a-Ga-Zn-O (cation ratio Ga:Zn = 2:1), Ga atom (bonded to 5 O at 1.88 to 2.01 Å), quenched sample no. 4, free of defects; DFT (r2SCAN) (remark: such values missed their lab check; a learned potential made the glass); ⁷¹Ga C_Q 15.0 MHz; quadrupolar asymmetry parameter η_Q 0.76
a-InGaZnO (In:Ga:Zn = 10:1:1), O atom (bonded to 3 In; to 4 In without the defect; 2.38 Å from the defect) at an O vacancy holding one H (charge +1; as H on metal; the missing O was bonded to 4 In; nearest metals In at 2.0 Å, In at 2.5 Å, In at 2.6 Å, In at 3.4 Å and In at 4.2 Å); DFT (r2SCAN) (remark: not checked against measurements; a learned potential made the glass; without the cell's charged background, about 0.2 eV higher per unit of positive charge; with the core hole its sign may differ); ΔE_B(O 1s, initial state) with respect to the pristine-film O average 0.35 eV; O 1s binding energy shift in the initial-state approximation, relative to the same atom without the defect -0.24 eV
zinc-blende GaSb [F-43m], vacancy of Ga, net spin 1 μB at charge -2 and 0 μB at charge -3; DFT (r2SCAN) (remark: depends on the cell's size); generalised configuration coordinate offset ΔQ between the -2 and -3 charge states 1.78 amu^½ Å; ΔR_max between charge states -2 and -3 0.06 Å
rhombohedral Bi3SbTe6 [R-3m], tin substituting for tellurium (Sn_Te), chemically ordered alloy, 6c position with a first shell of 3 Bi at a mean radius of 3.07 Å; r2SCAN+rVV10 with HSE06 band edges (remark: this method missed its lab check on levels); zero-phonon line energy E_ZPL for capture of an electron by the defect with charge +4 0.40 eV; Franck-Condon shift d_FC for capture of an electron by a center of charge +4 0.12 eV; ⟨ħω⟩ (e⁻ capture, initial q = +4) 10 meV; lower bound on the electron–phonon coupling strength (Huang–Rhys S) for electron capture at defect charge +4 11.9; classical electron capture barrier ΔE_b (initial charge +4) 0.16 eV; photoluminescence linewidth at 300 K for recombination of a conduction-band electron with the defect in charge state +4 0.19 eV
wurtzite AlN [P63mc], Ge on Al's site next to Zr on Al's site, charge -1, spin 1/2, about Cs symmetry, nucleus: N with 3 Al at 1.88 to 1.90 Å and 1 Ge at 1.98 Å, 4.09 Å from the atom with the most spin, mean of 2 alike; DD-PBE0 on HSE06 geometries; isotropic ¹⁴N hfcc 10.2 MHz; nitrogen-14 anisotropic hyperfine parameter (A∥ − a)/2 1.11 MHz; ¹⁴N nuclear quadrupole coupling constant 1.43 MHz; Voronoi atomic spin population ρ 0.022 electrons
anatase TiO2 (I41/amd) doped with Si on 3.12% of the Ti sites (9.1×10²⁰ cm⁻³), regularly spaced neutral dopants, constrained to the pristine r2SCAN cell, no SO coupling; LAK on r2SCAN geometries (remark: not checked against measurements); free carriers per dopant in the host bands 0.00
otherwise bare Si(001)-2×1 surface with a full top layer of Ge atoms, neutral Sb atom on Si's site, cell cross-section 2.36 nm² parallel to the surface; rev-vdW-DF2//r2SCAN+rVV10 (remark: r2SCAN+rVV10 missed its lab check; may include the trapping of the dopant's carrier; the reference's carrier lies at the surface, so it depends on that one's depth); layer-9-to-layer-2 segregation energy, negative values favour segregation -0.70 eV
clean Si(111)-(2×2) adatom–rest-atom surface, C atom (in C2H6Ga; bonded to 3 H and Ga; one of 2 alike) of reacted GaMe3 (split into C2H6Ga (on Si) and CH3 (on Si)), surface coverage 0.65 nm⁻²; r2SCAN ΔSCF on r2SCAN+rVV10 geometries (remark: not checked against measurements; the real surface's full reconstruction is left out; other products may be lower); C 1s core-level shift relative to C bonded to 3 H and Ga in gas-phase GaMe3 -0.88 eV; initial-state part of the C 1s binding-energy shift relative to C bonded to 3 H and Ga in gas-phase GaMe3 0.85 eV; screening (final-state) component of the C 1s XPS shift relative to C bonded to 3 H and Ga in free Ga(CH3)3 molecules -1.73 eV
SiO2 on Si0.75Ge0.25(001) strained to Si, Si atom (bonded to 3 O at 1.63 to 1.65 Å and 1 Si at 2.52 Å; 1.3 Å from the defect's centre; 4.7 Å into the amorphous SiO2 from the interface) at an O vacancy (charge 0; 5.6 Å into the amorphous SiO2 from the interface) in a stack; HSE06 ΔSCF (remark: atoms' shifts narrowly missed their lab check; one small model of the interface; the alloy is an ordered stand-in; the frozen core made Si's shifts 12% too large in test molecules; includes this model's interface dipole); ΔE_B(Si 2p) with respect to the mean E_B inside the Si0.75Ge0.25 without the defect 3.57 eV
adsorbate-free θ-phase TaN(0001) with Ta as the top layer, ordered monolayer of the phosphonic acid C10H6F17O3P (R-PO(OH)2 → RPO3H* + ½ H2, R = 1H,1H,2H,2H-perfluorodecyl), packing density 2.69 molecules/nm², 1 per supercell; rev-vdW-DF2 (remark: not checked against measurements); work function of the unfunctionalized surface 5.29 eV
m-phase ZrO2(010) film between TiN(001) contacts with 5.5 added oxygen atoms per square nanometer, N atom (bonded to 4 Ti at 1.91 to 2.35 Å and 1 La at 2.35 Å; bonded to the added La; 0.3 Å into the electrode from the electrode's outer plane) at La on Ti's site (0.6 Å outside the electrode's outer plane) in a stack; r2SCAN ΔSCF (remark: atoms' shifts narrowly missed their lab check; one small model of the interface); N 1s CEBE (zero at E_F, scale calibrated to one measured line) 395.85 eV; shift in the nitrogen 1s binding energy from its average in the interior of the electrode in the structure without the defect -1.33 eV
N vacancy close to the GaN(0001)/Al2SiO5 interface, 0.8 Å into the GaN from interface 2, the N face, (000-1), of GaN against Al2SiO5, total charge +2, reaction: H in the N vacancy → the vacancy + H on a nearby anion; r2SCAN + harmonic transition-state theory (remark: one path at one site in one model; may include a change elsewhere in the stack; only H's modes are counted; no tunnelling; not checked against measurements); k_f,H/k_f,D at 125 °C 1.4; k_f,H/k_f,D at 400 °C 1.4; k_H/k_D for the reverse reaction at 125 °C 5.2; k_H/k_D for the reverse reaction at 400 °C 2.8
a-InGaZnO (In:Ga:Zn = 1:3:2), Zn atom (bonded to 4 O; 3.56 Å from the defect) at an O vacancy (charge +2; the missing O was bonded to 2 In and 1 Ga; nearest metals In at 2.2 Å, Ga at 2.8 Å, In at 3.0 Å, Zn at 3.2 Å and Ga at 3.3 Å); LAK on r2SCAN geometries (remark: such values missed their lab check; a learned potential made the glass); ⁶⁷Zn quadrupole coupling constant (C_Q) 22.8 MHz
OH-terminated amorphous InGaZnO4 (6.9 OH nm⁻²), loss peak (mostly the O-H stretch of OH bonded to two Zn) in the infrared difference spectrum (after less before, reacting groups only, field normal to the surface, 20 cm-1 line width) of the step O-H* + TiCl4 → O-TiCl3* + HCl, cell covering 1.2 square nanometres; r2SCAN+rVV10 (remark: such values missed their lab check in r2SCAN+rVV10; one small patch, and a learned potential made the glass; the product may have lower forms); vibrational frequency in the harmonic approximation 3764 cm^-1
Sc migration along the Σ5 (310)[001] symmetric tilt grain boundary in fcc Rh; DFT (PBEsol) (remark: the same calculation in r2SCAN missed its lab check); ΔE_seg (reference: most stable solute site in bulk Rh, negative = segregation favored) -0.88 eV
reaction CO* → C* + O* on Al-terminated RuAl(100) precovered with 11.2 CO per nm², 1.07 nm² of surface per periodic cell; harmonic transition-state theory on optB88-vdW//rev-vdW-DF2 (remark: the same calculation in rev-vdW-DF2 missed its lab check on clean surfaces' barriers; an adsorbed state may be short-lived; the layer rearranges into a higher form than its reference, and a lower one may exist; the surface itself rearranges); log10 of the reverse rate constant in s⁻¹ at 300 °C, per site at unit coverages -0.7
beta-Si3N4 [P63/m], vacancy of N next to interstitial H, on the N site with 3 Si neighbours at a mean 1.73 Å, net spin 1 μB at charge +1 and 0 μB at charge 0, in a metastable form at charge 0; DFT (r2SCAN) (remark: one charge is never the lowest (negative U); a lower electronic state was found; such energies were too low in their lab check); E_em for electron capture at q = +1 (vertical, if radiative) 2.22 eV; vertical absorption energy for exciting an electron from the defect at charge 0 to the conduction band 4.99 eV; vertical photoionization energy for hole emission from charge state +1 2.77 eV
a-In-Ga-O (cation ratio In:Ga = 3:1), O atom (bonded to 4 In; 2.84 Å from the defect) at interstitial H (charge -1; as a hydroxyl; nearest metals Ga at 2.4 Å, In at 2.6 Å, In at 2.7 Å, In at 2.8 Å and In at 2.9 Å); LAK on r2SCAN geometries (remark: such values missed their lab check; a learned potential made the glass; metals trap two of the electrons, and in HSE06 such forms are almost never as stable as charge +1; includes a lasting rearrangement of the glass); ¹⁷O quadrupole coupling constant (C_Q) 3.27 MHz
α-quartz SiO2(10-10) with 7.6 vicinal silanols per nm², Cl atom (bonded to Zr; one of 4 alike) of intact adsorbed ZrCl4, surface coverage 0.76 nm⁻²; r2SCAN ΔSCF on r2SCAN+rVV10 geometries (remark: its lab check passed, but had no case like this); BE(Cl 2p3/2) relative to E_vac of the surface prior to adsorption (single-line experimental calibration) 204.76 eV
a-In-Ga-O (cation ratio In:Ga = 1:5), O atom (bonded to 2 In and 2 Ga; 2.89 Å from the defect) at an O vacancy holding one H (charge +1; as H on metal; the missing O was bonded to 1 In and 2 Ga; nearest metals Ga at 1.7 Å, In at 2.1 Å, Ga at 2.3 Å, Ga at 3.2 Å and Ga at 3.4 Å); DFT (r2SCAN) (remark: such values missed their lab check; a learned potential made the glass); ¹⁷O quadrupole coupling constant (C_Q) -3.16 MHz; quadrupolar asymmetry parameter η_Q 0.26
gaseous Se(OiPr)2, name: diisopropoxoselenium; binary-encounter-Bethe (BEB) theory on Hartree-Fock orbitals with an ωB97M-V threshold (remark: this method missed its lab check); total electron-impact ionization cross section at the peak 22.1 Å²
(CH3)3CNH2(ads) → CH3C(CH2)(CH3)NH2(ads) + H(ads) on Ir(111) at a Cl precoverage of 6.8 nm⁻², 1.03 nm² of surface per periodic cell; rev-vdW-DF2 (remark: this method missed its lab check on clean surfaces' barriers); energy barrier for the surface reaction from the adsorbed initial state 0.63 eV; ΔΔE_TS (covered − clean, each vs. gas phase) 0.16 eV
clean InP(001)-2×4 reconstruction with mixed dimers, reaction InCl(g) → InCl* (adsorption of a growth species), calculated in a cell of 2.77 square nanometers; r2SCAN+rVV10 (remark: charges from the smooth valence density); Bader charge of the adsorbed In atom 0.59 e; Bader charge of the adsorbed Cl atom -0.68 e
clean Al(111), reaction AlHMe2 → AlMe2* + H* (dissociative adsorption), cell cross-section 1.10 nm² parallel to the surface; RPBE//r2SCAN+rVV10 (remark: r2SCAN+rVV10 missed its lab check on barriers); surface reaction barrier from the adsorbed reactant, E_act 0.65 eV; apparent barrier referenced to separated reactants 0.14 eV; activation energy of the reverse reaction 0.05 eV